Calculated properties

Formula & Case & Theory & Remark & Bonded F–W distance [Å] & z coordinate relative to the highest non-hydrogen atom of the slab without adsorbate [Å] \\
\hline
hydroxyl-covered monoclinic ZrO2(-111) with a bridging OH density of 4.5 × 10¹⁴ cm⁻² & F atom (bonded to W; one of 3 alike) of intact adsorbed WF6, at a coverage of 0.75/nm² & r2SCAN+rVV10 & a bond of the surface opens & 1.85 & 2.4 \\